DFT results

formula	symmetry	system	functional	result
SrMgSe<sub>2</sub>	#166	-1.5% biaxial epitaxial strain on (0001), i.e. {111} referred to the cubic parent cell	PBEsol	a-axis lattice constant 4.063 angstrom; unit-cell edge length c 20.40 angstrom
BaSr2Ti2SnO9	P3m1	-	PBE	formation enthalpy -2.83 eV per atom